Simulation summary

[HSE06] h-BN [P63/mmc], Mg on B's site, at the measured lattice, charge +1, spin 1, about C3v symmetry, nucleus: B with 3 N at 1.44 to 1.45 Å, 3.43 Å from the atom with the most spin, mean of 3 alike: nuclear quadrupole coupling constant of ¹¹B = 3.72 MHz, quadrupole asymmetry parameter = 0.01, local spin population from Voronoi analysis = 0.000 electrons